DFT results

We ran r2SCAN+rVV10 on the reaction O-H* + ZrCp(NMe2)3 → O-Zr(C5H5)(NMe2)2* + HNMe2 (first ligand exchange) on hydroxylated monoclinic-phase ZrO₂(1̄11) slab with 2.3 on-top OH, 2.3 bridging OH and 2.3 H₂O per nm² (1.33 nm² cell) and found that its H-N distance at the transition state (a bond that the reaction forms) is 2.28 Å, its Zr-O distance at the transition state (a bond that the reaction forms) is 3.44 Å, its O-H distance at the transition state (a bond that the reaction breaks) is 0.98 Å, its Zr-N distance at the transition state (a bond that the reaction breaks) is 2.11 Å and its lower bound on the transition state's imaginary frequency is 136 cm-1.